First-principles data

With DFT-PBEsol, we obtain for B diffusion along the Σ11 (113)[1-10] symmetric tilt grain boundary in bcc Mo (remark: the same calculation in r2SCAN missed its lab check) a B interstitial migration barrier along [1-10] of 2.06 eV and a B interstitial migration barrier along [33-2] of 3.91 eV.
With DFT (r2SCAN), we obtain for B diffusion along the (21-31) twin boundary in hcp Ru (remark: this method missed its lab check) a B interstitial migration barrier along [-12-1-3] of 1.00 eV and a migration barrier of the interstitial B (in the plane, perpendicular to [-12-1-3]) of 2.28 eV.
Calculations on in-plane diffusion of B in the Σ = 7 (321)[-111] symmetric tilt grain boundary of Ir (fcc) with DFT-PBEsol (remark: the same calculation in r2SCAN missed its lab check) yield a B interstitial migration barrier along [-111] of 1.14 eV and a B interstitial migration barrier along [1-45] of 2.07 eV.